First-principles data

hexagonal KBC (space group P6̄m2)
functional: PBEsol+D3(BJ)
calculated band gap: 0.43 eV

trigonal Mo₂W₂S₇Se (space group P3m1), +1.5% (0001) biaxial strain
functional: HSE06+D3(BJ)
calculated band gap: 0.82 eV

beta-Cu₃Ti, -1.5% uniaxial deformation along [100]
functional: HSE12
remark: without LO-TO splitting
highest zone-center phonon frequency: 268 cm⁻¹

monoclinic GeSeSO₈ (space group Cm)
functional: LDA
formation energy: -1.12 eV per atom